{"formula": "LiB", "sg": "R-3m", "case": "spin-orbit: if heavy", "xc": "r2SCAN with the coupling to phonons", "Sommerfeld constant from r2SCAN with any spin-orbit coupling correction included [mJ/(mol K²)]": 1.24}
{"formula": "RhCu3Be4", "sg": "Im-3m", "case": "spin-orbit: if heavy", "xc": "r2SCAN with the coupling to phonons", "Sommerfeld constant from r2SCAN with any spin-orbit coupling correction included [mJ/(mol K²)]": 11.64}
{"formula": "Sc2B2C", "sg": "R-3m", "case": "spin-orbit: if heavy", "xc": "r2SCAN with the coupling to phonons", "Sommerfeld constant from r2SCAN with any spin-orbit coupling correction included [mJ/(mol K²)]": 3.20}
{"formula": "D8m Mo5Si3", "case": "spin-orbit: if heavy", "xc": "r2SCAN with the coupling to phonons", "Sommerfeld constant from r2SCAN with any spin-orbit coupling correction included [mJ/(mol K²)]": 13.48}
{"formula": "Nb4CoSi", "sg": "P4/mcc", "case": "spin-orbit: if heavy", "xc": "r2SCAN with the coupling to phonons", "Sommerfeld constant from r2SCAN with any spin-orbit coupling correction included [mJ/(mol K²)]": 23.06}
{"formula": "NaMgB4", "sg": "P6/mmm", "case": "spin-orbit: if heavy", "xc": "r2SCAN with the coupling to phonons", "Sommerfeld constant from r2SCAN with any spin-orbit coupling correction included [mJ/(mol K²)]": 5.68}
{"formula": "β-SrSi2", "sg": "I41/amd", "case": "spin-orbit: if heavy", "xc": "r2SCAN with the coupling to phonons", "Sommerfeld constant from r2SCAN with any spin-orbit coupling correction included [mJ/(mol K²)]": 2.76}
{"formula": "Ti2NbC2N", "sg": "Immm", "case": "spin-orbit: if heavy", "xc": "r2SCAN with the coupling to phonons", "Sommerfeld constant from r2SCAN with any spin-orbit coupling correction included [mJ/(mol K²)]": 6.13}
{"formula": "TaNb2Sn", "sg": "P4/mmm", "observed": "TaNb2Sn (Pm-3n): superconducting temperature 16.4 K", "xc": "Eliashberg theory (on r2SCAN's linear response, with PBEsol's spin-orbit correction)", "Sommerfeld constant from r2SCAN with any spin-orbit coupling correction included [mJ/(mol K²)]": 9.47, "anisotropic Eliashberg Tc (r2SCAN, with any spin-orbit correction) [K]": 0.4, "EPC constant λ": 0.39, "isotropic Migdal–Eliashberg critical temperature [K]": 0.3, "clean-limit λL (r2SCAN, SOC-corrected where applicable) [nm]": 64, "r2SCAN superconducting coherence length in the clean limit, including any spin-orbit correction [nm]": 1339}
{"formula": "Ti2VC3", "sg": "P63/mmc", "case": "spin-orbit: if heavy", "xc": "r2SCAN with the coupling to phonons", "Sommerfeld constant from r2SCAN with any spin-orbit coupling correction included [mJ/(mol K²)]": 17.25}
{"formula": "Ti3VN3", "sg": "Cm", "case": "spin-orbit: if heavy", "xc": "r2SCAN with the coupling to phonons", "Sommerfeld constant from r2SCAN with any spin-orbit coupling correction included [mJ/(mol K²)]": 10.29}
{"formula": "TiNbB4", "sg": "P6/mmm", "case": "spin-orbit: if heavy", "xc": "r2SCAN with the coupling to phonons", "Sommerfeld constant from r2SCAN with any spin-orbit coupling correction included [mJ/(mol K²)]": 4.34}
{"formula": "W2N", "sg": "P63/mmc", "xc": "Eliashberg theory (on r2SCAN's linear response, with PBEsol's spin-orbit correction)", "Sommerfeld constant from r2SCAN with any spin-orbit coupling correction included [mJ/(mol K²)]": 4.74, "Tc (aniso. Eliashberg) [K]": 1.6, "EPC constant λ": 0.49, "r2SCAN-based isotropic Migdal–Eliashberg critical temperature corrected for spin-orbit interaction where applicable [K]": 1.4, "superconducting gap variation over the Fermi surface [%]": 59, "clean-limit λL (r2SCAN, SOC-corrected where applicable) [nm]": 50}
{"formula": "BaMg3Zn2", "sg": "P6/mmm", "case": "spin-orbit: if heavy", "xc": "r2SCAN with the coupling to phonons", "Sommerfeld constant from r2SCAN with any spin-orbit coupling correction included [mJ/(mol K²)]": 13.60}
{"formula": "La2Y", "sg": "I4/mmm", "case": "spin-orbit: if heavy", "xc": "r2SCAN with the coupling to phonons", "remark": "relaxed again to a volume 9% larger than its try's", "Sommerfeld constant from r2SCAN with any spin-orbit coupling correction included [mJ/(mol K²)]": 52.67}
{"formula": "Zr3GeO", "sg": "Cmcm", "xc": "r2SCAN with the coupling to phonons", "Sommerfeld constant from r2SCAN with any spin-orbit coupling correction included [mJ/(mol K²)]": 5.50}